First-principles data

CaBi [P6_3/mmc, No. 194] / r2SCAN / principal component of the electric field gradient at the bismuth nucleus 105.21 10²¹ V/m² / bismuth quadrupole asymmetry parameter 0.00 / max ν_NQR(²⁰⁹Bi) 178.9 MHz